First-principles data

At the DFT (r2SCAN) level, Fe1 Te2 Zr6 [P-62m] shows a bulk modulus B0 of 115 GPa. According to DFT (r2SCAN), As1 Be1 Ru4 Ta2 [P4/mmm] has a bulk modulus B0 of 247 GPa.